DFT results

With r2SCAN on r2SCAN+rVV10 geometries, we obtain for a Cl atom (in Cl4W; bonded to W, and to Ti of the surface; one of 4 alike) of the adsorbed product of the step WCl5 → WCl4* + Cl* on bare TiN(100) (coverage 0.86 per nm²) (remark: may be in another magnetic state; the product may have lower forms) a Bader charge of Cl (ground state) of -0.63 e, a Bader charge of Cl (with the core hole, counting its charge) of -0.05 e, an adsorbate's gain of Bader electrons with the core hole (which overstates the charge transfer) of 0.73 and a range of the initial-state Cl 2p3/2 shifts over the like atoms (highest less lowest) of 0.19 eV.